Calculations on a sheet of NbReS4 with r²SCAN yield an ionization energy of 5.96 eV.

Calculations on Mn2SnS4 (Cmmm) (+2.4% biaxial strain in (001), no Poisson relaxation) with PBEsol yield a net moment of 0.00 μB/atom.